First-principles data

* orthorhombic La3NiPt2ZnSn2 in Amm2, #38: r2SCAN unscreened intraband plasma energy 3.02 eV, lowest unscreened intraband plasma energy over electric-field directions 2.59 eV, lowest plasmon excitation energy 13.30 eV, −ε_1/ε_2 at 633 nm 0.13, opaque-surface solar absorptance α_sol 45 %, daylight transmission at 10 nm thickness 29 %
* orthorhombic Ag8GaAl4 in Amm2, #38: r2SCAN unscreened intraband plasma energy 5.85 eV, lowest unscreened intraband plasma energy over electric-field directions 4.62 eV, lowest plasmon excitation energy 10.25 eV, −ε_1/ε_2 at 633 nm 0.61, opaque-surface solar absorptance α_sol 25 %, daylight transmission at 10 nm thickness 22 %
* monoclinic LiPb2PdO6 in P21/c, #14: r2SCAN unscreened intraband plasma energy 2.11 eV, lowest unscreened intraband plasma energy over electric-field directions 1.64 eV, lowest plasmon excitation energy 18.91 eV, opaque-surface solar absorptance α_sol 73 %, daylight transmission at 10 nm thickness 58 %, bandwidth of hyperbolic dispersion 0.00 eV
* monoclinic Hf8ON2 in C2/m, #12: r2SCAN unscreened intraband plasma energy 2.52 eV, lowest unscreened intraband plasma energy over electric-field directions 2.44 eV, lowest plasmon excitation energy 17.92 eV, opaque-surface solar absorptance α_sol 48 %, daylight transmission at 10 nm thickness 29 %, bandwidth of hyperbolic dispersion 0.00 eV
* monoclinic Y4Mg3Ru2 in P2/m, #10: r2SCAN unscreened intraband plasma energy 2.77 eV, lowest unscreened intraband plasma energy over electric-field directions 2.51 eV, lowest plasmon excitation energy 11.10 eV, −ε_1/ε_2 at 633 nm 0.21, opaque-surface solar absorptance α_sol 41 %, daylight transmission at 10 nm thickness 29 %
* tetragonal Pd15Ga4Bi in P4/mmm, #123: r2SCAN unscreened intraband plasma energy 3.12 eV, lowest unscreened intraband plasma energy over electric-field directions 2.47 eV, −ε_1/ε_2 at 633 nm 0.16, opaque-surface solar absorptance α_sol 37 %, daylight transmission at 10 nm thickness 15 %, bandwidth of hyperbolic dispersion 0.00 eV
* orthorhombic Mg2AgIn3 in Pmm2, #25: r2SCAN unscreened intraband plasma energy 7.91 eV, lowest unscreened intraband plasma energy over electric-field directions 7.08 eV, lowest plasmon excitation energy 10.84 eV, −ε_1/ε_2 at 633 nm 1.6, opaque-surface solar absorptance α_sol 14 %, daylight transmission at 10 nm thickness 19 %
* hexagonal Zr3CoGa5 in P-62m, #189: r2SCAN unscreened intraband plasma energy 3.18 eV, lowest unscreened intraband plasma energy over electric-field directions 2.95 eV, lowest plasmon excitation energy 16.24 eV, opaque-surface solar absorptance α_sol 48 %, daylight transmission at 10 nm thickness 19 %, bandwidth of hyperbolic dispersion 0.00 eV
* TiTaC2 in R-3m: r2SCAN unscreened intraband plasma energy 6.34 eV, lowest unscreened intraband plasma energy over electric-field directions 6.29 eV, lowest plasmon excitation energy 23.38 eV, opaque-surface solar absorptance α_sol 47 %, daylight transmission at 10 nm thickness 47 %, bandwidth of hyperbolic dispersion 0.00 eV
* monoclinic LaNiCu11 in C2/m, #12: r2SCAN unscreened intraband plasma energy 4.19 eV, lowest unscreened intraband plasma energy over electric-field directions 3.40 eV, lowest plasmon excitation energy 8.54 eV, −ε_1/ε_2 at 633 nm 0.58, opaque-surface solar absorptance α_sol 32 %, daylight transmission at 10 nm thickness 26 %
* orthorhombic Sr3Pd3Zn8 in Immm, #71: r2SCAN unscreened intraband plasma energy 4.62 eV, lowest unscreened intraband plasma energy over electric-field directions 3.55 eV, lowest plasmon excitation energy 10.84 eV, −ε_1/ε_2 at 633 nm 0.70, opaque-surface solar absorptance α_sol 31 %, daylight transmission at 10 nm thickness 33 %
* orthorhombic TiPdPt4 in Cmmm, #65: r2SCAN unscreened intraband plasma energy 4.74 eV, lowest unscreened intraband plasma energy over electric-field directions 3.61 eV, opaque-surface solar absorptance α_sol 34 %, daylight transmission at 10 nm thickness 10 %, bandwidth of hyperbolic dispersion 0.00 eV, mean ε2 over 800–2500 nm (interband only, no Drude term) 47